Simulation summary

Compound & System & Method & Remark & Result \\
\hline
free pair of neutral titanium and krypton atoms & lowest-lying state found, central collision (b = 0), energy in the centre-of-mass frame & scalar-relativistic r2SCAN & not checked against measurements & minimum interatomic separation R$_{min}$ in a collision at 1000 eV 0.553 angstrom; minimum interatomic separation R$_{min}$ in a collision at 3000 eV 0.384 angstrom \\
an isolated pair of neutral Cl and I atoms & lowest electronic state found, head-on collision, by centre-of-mass energy & scalar-relativistic PBE0 & not checked against measurements & minimum interatomic separation R$_{min}$ in a collision at 1000 eV 0.592 angstrom; minimum interatomic separation R$_{min}$ in a collision at 3000 eV 0.3979 angstrom \\
an isolated pair of neutral He and Re atoms & lowest electronic state found, head-on collision, by centre-of-mass energy & scalar-relativistic MP2 & not checked against measurements; lacks spin-orbit coupling, which matters here & minimum interatomic separation R$_{min}$ in a collision at 1 eV 1.996 angstrom; minimum interatomic separation R$_{min}$ in a collision at 3 eV 1.546 angstrom; minimum interatomic separation R$_{min}$ in a collision at 10 eV 1.166 angstrom; minimum interatomic separation R$_{min}$ in a collision at 30 eV 0.914 angstrom; minimum interatomic separation R$_{min}$ in a collision at 100 eV 0.665 angstrom \\
free pair of neutral cobalt and molybdenum atoms & lowest-lying state found, central collision (b = 0), energy in the centre-of-mass frame & scalar-relativistic ωB97M-V & not checked against measurements & minimum interatomic separation R$_{min}$ in a collision at 1000 eV 0.599 angstrom; minimum interatomic separation R$_{min}$ in a collision at 3000 eV 0.420 angstrom \\